First-principles data

With r2SCAN, we obtain for a (10-10)-oriented film of CaPtAl (roughly 12 angstroms thick, using the ordered phase's crystallographic axes, outermost calcium atoms replaced by zirconium) a density of states within about 0.2 eV of the Fermi level of 0.515 states/eV per atom. With PBEsol, we obtain for the (110) surface of La3Ir3Ga2 [Cmcm] (7.8 Å film) a density of states within about 0.2 eV of the Fermi level of 0.676 states/eV per atom. Calculations on LaRhSi<sub>2</sub>(001) surface [Cmcm, #63] (8.4 Å thick film) with rev-vdW-DF2 yield a density of states within about 0.2 eV of the Fermi level of 0.591 states/eV per atom. Calculations on the (010) surface of Co2Pt4CuAl [Cm] (6.8 Å film) with PBEsol yield a density of states within about 0.2 eV of the Fermi level of 1.114 states/eV per atom, a spin polarisation near the Fermi level of -47.00 % and a largest spin moment on one atom of 1.945 μB.